First-principles data

Crystal	Space group	System	Method	Remark	Change in net magnetic moment per vacancy [μB]
LaOTeSe2	P4/nmm	neutral V_Te center	r2SCAN+rVV10	-	0.00
wurtz-stannite CZSiS	-	neutral V_S center	DFT-HSE06	-	0.00
DyHfN2	R-3m	neutral V_N center	DFT-r2SCAN	4f moments left out	0.00
Sr2Ga2O5	Pbca	neutral V_O center	DFT-r2SCAN	-	0.00
Bi2Si3O9	P63/m	neutral O vacancy	r2SCAN0	-	0.00
Gd2Zr2N3	C2/m	neutral N vacancy	DFT-r2SCAN	-	0.00
Mg4Ag2Ga5	P2/m	neutral V_Ga center	DFT-r2SCAN	-	0.00
Fe3Ni4Ga	P4/mmm	neutral V_Fe center	DFT-r2SCAN	-	-3.2
rhombohedral bismuth iron oxide	-	neutral V_Fe center	r2SCANh	-	2
KCu2S3	Cmcm	neutral V_Cu center	DFT-r2SCAN	-	0.00
thortveitite-type In2Ge2O7	C2/m	neutral O vacancy	DFT-HSE06	-	0.00
Tm2AlTe	Cmcm	neutral V_Al center	DFT-r2SCAN	4f moments left out	0.00
fct CoPt	-	neutral V_Pt center	DFT-r2SCAN	-	0.13
Au7Zn	Fm-3m	neutral V_Zn center	DFT-r2SCAN	-	0.00
Sc3AuN	Imma	neutral V_N center	DFT-r2SCAN	-	0.00
Mg4Te3S	Pmm2	neutral S vacancy	DFT-r2SCAN	-	0.00